Calculated properties

compound & space group & system & experiment & theory & E$_{vac}$ − E$_F$ [eV] \\
\hline
monoclinic LuTi$_8$O$_6$ (11$\bar{3}$) & P2/m & - & - & r²SCAN & 3.2 \\
Hf2W3Al & P63/mmc & (21-30) surface & - & r²SCAN & 3.9 \\
HfTa2Hg & P4/nmm & (001) surface & - & r²SCAN & 4.3 \\
trigonal Nb$_3$C$_2$O$_2$ (0001) & P$\bar{3}$m1 & - & - & r²SCAN & 6.8 \\
tetragonal YHfAu$_5$ (111) & P4/nmm & - & - & r²SCAN & 4.1 \\
Sc3Nb2Bi3 & P63/mcm & (0001) surface & - & r²SCAN+rVV10 & 3.5 \\
monoclinic Rh$_2$IrS$_4$ (20$\bar{1}$) & C2/m & - & - & r²SCAN+rVV10 & 5.4 \\
orthorhombic Ac$_3$Cu$_4$Ge$_4$ (011) & Immm & - & - & r²SCAN & 3.3 \\
orthorhombic Tm$_3$Pd$_3$Ga$_8$ (123) & Immm & - & - & r²SCAN & 4.2 \\
Y3Zr2Sn3 & P63/mcm & (11-22) surface & - & r²SCAN & 3.5 \\
trigonal MgRh$_2$Ge$_2$ (0001) & P$\bar{3}$m1 & - & - & r²SCAN & 5.0 \\
CsLi3Ba4As3 & P-6m2 & (0001) surface & - & r²SCAN+rVV10 & 1.8 \\
tetragonal Mn$_5$GeB$_2$ (001) & I4/mcm & - & - & r²SCAN & 4.6 \\
orthorhombic Mg$_6$Rh (111) & Cmcm & - & - & r²SCAN & 3.8 \\
tetragonal PtTlPb (310) & P4/mbm & - & - & r²SCAN+rVV10 & 4.0 \\
trigonal Al$_3$TaN$_4$ (11$\bar{2}$0) & P3m1 & - & - & r²SCAN & 3.9 \\
rhombohedral Sc$_4$N$_3$ (0001) & R$\bar{3}$m & - & - & r²SCAN & 4.7 \\
hexagonal CsW$_3$Te$_3$ (12$\bar{3}$0) & P6$_3$/m & - & - & r²SCAN+rVV10 & 3.2 \\
trigonal NaTa$_3$N$_4$ (0001) & P$\bar{3}$m1 & - & - & r²SCAN & 2.3 \\
rhombohedral Ba$_2$Pt$_3$Ag$_6$Cd$_8$ (01$\bar{1}$2) & R$\bar{3}$m & - & - & r²SCAN & 3.7 \\
tetragonal ScTi$_4$C$_5$ (310) & I4/m & - & - & r²SCAN & 4.7 \\
orthorhombic LuNiGe (210) & Pnma & without spin polarization & - & r²SCAN & 4.0 \\
hexagonal Ca$_2$CuSi$_3$ (10$\bar{1}$1) & P6/mmm & - & - & r²SCAN & 3.4 \\
lautite (CuAsS) & - & (201) surface plane & - & r²SCAN & 4.6 \\
orthorhombic HfIr (101) & Cmcm & - & - & r²SCAN & 4.1 \\
TiWN3 & Cmcm & (001) surface & - & r²SCAN & 4.3 \\
tetragonal V$_7$Ir (100) & I4/mmm & - & - & r²SCAN & 4.8 \\
tetragonal LaNi$_2$P$_2$ (101) & I4/mmm & without spin polarization & - & r²SCAN & 4.5 \\
orthorhombic ReCoAu$_2$Al$_3$ (010) & Cmcm & without spin polarization & - & r²SCAN & 5.1 \\
triclinic MoAs$_2$Se (101) & P$\bar{1}$ & - & - & r²SCAN & 4.7 \\
hexagonal C40 TiSi$_2$ (22$\bar{4}$3) & - & - & TiSi2 (Fddd): work function 4 eV & r²SCAN & 4.2 \\
monoclinic Hf$_3$Ti$_3$C$_2$N$_3$ (10$\bar{1}$) & P2$_1$/m & - & - & r²SCAN & 3.1 \\